DFT results

| formula | space group | method | volume per atom [Å³ per atom] |
|---|---|---|---|
| Mg8RhBi2 | C2/m, #12 | r2SCAN | 23.0 |
| CaCu2Al2 | I4/mmm, #139 | r2SCAN | 17.7 |
| ZrAl2B6 | P6/mmm, #191 | r2SCAN | 9.2 |
| KTlI2 | R-3m, #166 | r2SCAN+rVV10 | 42.7 |